compound	space group	theory	result
Sn2VBr6	No. 14	r2SCAN+U+rVV10	effective mass of electrons 0.72 m0
Mg14ZrZn	No. 187	r²SCAN	reflectance dip wavelength 520 nm; R_min at the reflectivity dip 75 %
BaSn3	P63/mmc	r²SCAN	Ba 5p electron count per atom (filled states) 6.0; barycentre of the filled part of the Ba 5p band referenced to the Fermi energy -14.19 eV; Sn 5s electron count per atom (filled states) 1.6; barycentre of the filled part of the Sn 5s band referenced to the Fermi energy -6.91 eV; Sn 5p electron count per atom (filled states) 2.8; barycentre of the filled part of the Sn 5p band referenced to the Fermi energy -2.79 eV
Ca3PtGa3Sn2	P-62m	r²SCAN	imaginary part of the interband dielectric function at 0.5 eV 18; imaginary part of the interband dielectric function at 0.75 eV 17; imaginary part of the interband dielectric function at 1 eV 21; imaginary part of the interband dielectric function at 1.25 eV 34; imaginary part of the interband dielectric function at 1.5 eV 40; imaginary part of the interband dielectric function at 2 eV 24